DFT results

amorphous InGaZnO4, 13 O atoms (those within 4 Å of the defect) at an O vacancy (charge 0; the missing O was bonded to 2 Ga and 1 Zn; nearest metals Ga at 2.3 Å, Zn at 2.7 Å, Ga at 3.1 Å, Ga at 3.2 Å and Zn at 3.5 Å)
functional: r2SCAN
remark: not checked against measurements; a learned potential made the glass; includes a lasting rearrangement of the glass
average initial-state O 1s BE shift vs. the same atoms in the defect-free cell: 0.03 eV